Sr3AgAu3 [C2/m] | DFT (r2SCAN) | mean atoms-in-molecules (AIM) charge on Sr 1.37 e | mean atoms-in-molecules (AIM) charge on Ag -0.46 e | mean atoms-in-molecules (AIM) charge on Au -1.22 e
ZnCoY [Amm2] | DFT (r2SCAN) | mean atoms-in-molecules (AIM) charge on Y 1.53 e | mean atoms-in-molecules (AIM) charge on Co -1.03 e | mean atoms-in-molecules (AIM) charge on Zn -0.50 e
NpCaCsCl6 [P-31c] | r2SCAN+U | mean atoms-in-molecules (AIM) charge on Cs 0.91 e | mean atoms-in-molecules (AIM) charge on Ca 1.60 e | mean atoms-in-molecules (AIM) charge on Np 2.12 e | mean atoms-in-molecules (AIM) charge on Cl -0.77 e
Ca2Ni16Ga [R3m] | DFT (r2SCAN) | mean atoms-in-molecules (AIM) charge on Ca 1.37 e | mean atoms-in-molecules (AIM) charge on Ni -0.20 e | mean atoms-in-molecules (AIM) charge on Ga 0.43 e